Formula	Theory	Energy from the start [eV]
Si: silicon with 1 F and 2 Si added, structure bf5453	PBEsol	-0.14